First-principles data

PBE gives ordered Cd₀.₂₅Hg₀.₂₅Mg₀.₃₇₅Zn₀.₁₂₅Se in Cm, #8 an electron band mass of 0.09 m₀. PBEsol gives Hf2TiSnO8 in Immm an electron band mass of 0.76 m₀. LDA gives ordered Bi₂SeS₁.₅Te₀.₅ in Cm, #8 an electron band mass of 0.18 m₀. PBEsol+D3 predicts that a freestanding sheet of ordered InTe₀.₅Se₀.₅ in Cm, #8 (2L) has an electron band mass of 0.14 m₀. vdW-DF2 gives r-boron nitride an electron band mass of 0.55 m₀. PBEsol gives ordered In₀.₂Ga₀.₄Al₀.₄P in Imm2, #44 an electron band mass of 0.34 m₀. LDA gives Mo₃S₄Se₂ in Cm, #8 (remark: doubtful) an electron band mass of 0.59 m₀. PBEsol predicts that ordered AlAs₀.₈Sb₀.₂ in I-4m2, #119 has an electron band mass of 0.35 m₀. GLLB-SC predicts that Mo2S3Se in P21/m (remark: doubtful) has an electron band mass of 0.63 m₀. LDA predicts that NaAgAu₂F₈ in I422, #97 has an electron band mass of 1.80 m₀. LDA gives PbCdSSe in R3m, #160 an electron band mass of 0.25 m₀. PBE predicts that HfZrP2Cl2 in Pm (remark: doubtful) has an electron band mass of 1.03 m₀. r2SCAN+D3(BJ) predicts that Th₄O₄Se₃S in I4mm, #107 has an electron band mass of 0.50 m₀. PBE gives Sr4ZrTi3O12 in Im-3m an electron band mass of 0.61 m₀. rSCAN predicts that a freestanding sheet of MoSeTe has an electron band mass of 0.57 m₀. PBE+D3(BJ) predicts that In₆TeSSe₄ in Cm, #8 has an electron band mass of 0.08 m₀. r²SCAN predicts that ordered Sn₀.₂₅Ge₀.₂₅Si₀.₅O₂ in P1, #1 has an electron band mass of 0.66 m₀. PBE+D3(BJ) gives a sheet of Sb4S3Te3 in C2/m (1 layer) an electron band mass of 0.13 m₀. r2SCAN+D3(BJ) gives a freestanding sheet of CdI2-type magnesium iodide (2L) an electron band mass of 0.40 m₀. GLLB-SC gives ordered Cd₀.₅Mg₀.₅Se₀.₃₇₅Te₀.₆₂₅ in Pm, #6 an electron band mass of 0.18 m₀. LDA (VWN) predicts that 2H-molybdenum ditelluride in P6₃/mmc, #194 has an electron band mass of 0.51 m₀. PBE predicts that ordered Mg₀.₂₅Cd₀.₂₅Zn₀.₅O in P3m1, #156 has an electron band mass of 0.15 m₀. rev-vdW-DF2 predicts that W3S4Se2 in Cm (remark: doubtful) has an electron band mass of 0.53 m₀. vdW-DF-C09 predicts that K₄AgAuSb₂ in C2/m, #12 has an electron band mass of 0.34 m₀.